Simulation summary

Ga6AlInAs7Sb (Cm) by r²SCAN => electron band mass 0.06 m₀